Simulation summary

According to r2SCAN+rVV10, a (1 0 0)-oriented surface of MgZnS₂ [No. 115] has an E_surf of 0.7 J/m2.
According to r2SCAN+rVV10, the (110) surface of Zn2Sn2SbAs3 [C2] (remark: may be polar) has an E_surf of 0.8 J/m2.
According to DFT-r2SCAN, a (21-31)-oriented surface of Bi₆MoO₁₂ [No. 148] (remark: perhaps lowered by a distortion) has an E_surf of 0.4 J/m2.
At the DFT-r2SCAN level, a (1 1 1)-oriented surface of Th₂Tl [No. 140] shows an E_surf of 1.1 J/m2.